Simulation summary

With MACE-MPA-0 (machine-learned potential), we obtain for Rh4Ni in No. 87 an elastic stiffness constant C44 of 154.3 GPa, a Poisson's ratio from the Hill-averaged bulk and shear moduli of 0.300, a longitudinal wave velocity of the polycrystalline aggregate of 6.128 km/s, an aggregate shear-wave velocity V_S of 3.272 km/s and an elastic-constant Debye temperature T_D of 455.4 K. Calculations on Ga5N3As2 in R3m with r²SCAN yield a calculated E_gap of 0.0 eV. With PET-OMat-S (machine-learned potential), we obtain for MgZnS2 in P3m1 (at 4 GPa) a directionally averaged lattice thermal conductivity κ_L at room temperature of 14.64 W m-1 K-1, a κ_L (⊥ c, 300 K) of 15.69 W m-1 K-1, a c-axis lattice thermal conductivity at room temperature of 12.53 W m-1 K-1 and an orientation-averaged phonon thermal conductivity at room temperature for isotopically pure material of 15.31 W m-1 K-1. With GGA-PBEsol, we obtain for SrAgSi in P63/mmc (on the lattice of SrCuSi) (remark: doubtful: the average over energy may be far from the value at the Fermi level itself, and can even change the other way) a mean density of states in a window of roughly ±0.2 eV centred on E_F of 0.528 states/eV per atom.